C2H6(ads) → C2H5(ads) + H(ads) on the Ru(10-11) surface was studied in rev-vdW-DF2 (remark: not checked against measurements), where its reaction energy relative to isolated adsorbed species, without coadsorbate interactions equals -0.51 eV. Within RPBE//rev-vdW-DF2, the isomerization of adsorbed cyclo[SiSiSi] to adsorbed open-chain SiSiSi on the (321) surface of molybdenum (remark: not checked against measurements; an adsorbate's atoms are at most weakly bonded to each other) is found to have a reaction energy relative to isolated adsorbed species, without coadsorbate interactions of -1.45 eV.